Q: What does GGA-PBEsol give for Zr3N2 in R-3m?
A: The ΔHf is -1.57 eV atom⁻¹.

Task: estimate the r²SCAN+U result for double perovskite Ca₂FeOsO₆ in P2₁/c.
Answer: ΔHf -2.31 eV atom⁻¹

Task: estimate the r²SCAN result for SrAgCuSiTe4 in P31.
Answer: ΔHf -0.56 eV atom⁻¹

Task: estimate the r²SCAN+rVV10 result for SiSF8 in R3.
Answer: ΔHf -2.54 eV atom⁻¹

Q: What does r²SCAN+rVV10 give for BaSrPH in C2/m?
A: The ΔHf is -1.07 eV atom⁻¹.

Task: estimate the r²SCAN result for Cu₂ZnO₂ in P4₁2₁2.
Answer: ΔHf -0.90 eV atom⁻¹

Task: estimate the r²SCAN result for Ca4TlPb3 in Cmmm.
Answer: ΔHf -0.61 eV atom⁻¹

Task: estimate the r²SCAN+rVV10 result for HgCd₄Te₅ in R3m.
Answer: ΔHf -0.44 eV atom⁻¹

Task: estimate the r²SCAN result for Bi₅Sn₂O₁₂ in C2/m.
Answer: ΔHf -1.39 eV atom⁻¹

Q: What does r²SCAN+rVV10 give for MgZn(CN2)2 in I-42d?
A: The ΔHf is -0.41 eV atom⁻¹.

Task: estimate the r²SCAN result for CsCaWReO₈ in P3m1.
Answer: ΔHf -2.40 eV atom⁻¹

Task: estimate the r²SCAN result for K₁₄Cu₃₀Au₁₅ in P4/mmm.
Answer: ΔHf -0.11 eV atom⁻¹

Task: estimate the r²SCAN result for BiGaSb2O8 in C2/c.
Answer: ΔHf -1.65 eV atom⁻¹

Q: What does r²SCAN+D4 give for BiAsO3 in Cc?
A: The ΔHf is -1.37 eV atom⁻¹.

Task: estimate the r²SCAN+U result for Fe₁₂O₁₃ in P-1.
Answer: ΔHf -1.46 eV atom⁻¹

Q: What does r²SCAN+rVV10 give for Ge₅As₅P₁₆ in P-1?
A: The ΔHf is 0.00 eV atom⁻¹.

Task: estimate the r²SCAN result for PtHfO₄ in P2/m.
Answer: ΔHf -2.18 eV atom⁻¹

Q: What does r²SCAN give for LuOSe in C2/m?
A: The ΔHf is -2.60 eV atom⁻¹.

Q: What does r²SCAN give for BaLaY3Si3O13 in P21?
A: The ΔHf is -3.54 eV atom⁻¹.

Task: estimate the r²SCAN+U result for Y4Cr2NbSbO14 in C2/m.
Answer: ΔHf -3.06 eV atom⁻¹

Q: What does r²SCAN+rVV10 give for PtHfS₄ in R-3m?
A: The ΔHf is -1.11 eV atom⁻¹.

Task: estimate the r²SCAN+rVV10 result for LaY₃Rh₃PtSbTe₃ in P6₃mc.
Answer: ΔHf -1.25 eV atom⁻¹

Q: What does r²SCAN+rVV10 give for WMoS4 in P-6m2?
A: The ΔHf is -0.93 eV atom⁻¹.

Task: estimate the r²SCAN result for ReOs₂GaGe₄ in Pnn2.
Answer: ΔHf -0.03 eV atom⁻¹

Task: estimate the r²SCAN result for Ti₂O₃F₂ in C2.
Answer: ΔHf -3.43 eV atom⁻¹

Task: estimate the r²SCAN+rVV10 result for Ag2CdBi in Pmm2.
Answer: ΔHf 0.08 eV atom⁻¹

Q: What does r²SCAN+U give for Cs₄KNiO₄ in P2₁/c?
A: The ΔHf is -1.19 eV atom⁻¹.

Task: estimate the HSE06 result for Li2Nb4O11 in R-3c.
Answer: ΔHf -2.66 eV atom⁻¹

Q: What does r²SCAN+rVV10 give for Tm₃As₂S₃ in I4/mmm?
A: The ΔHf is -1.96 eV atom⁻¹.

Task: estimate the r²SCAN result for Hf3RuOs2 in P-3m1.
Answer: ΔHf -0.83 eV atom⁻¹

Task: estimate the r²SCAN result for Hf2InP in P63/mmc.
Answer: ΔHf -0.86 eV atom⁻¹

Q: What does r²SCAN give for MnTa₂NbS₆ in P-1?
A: The ΔHf is -1.19 eV atom⁻¹.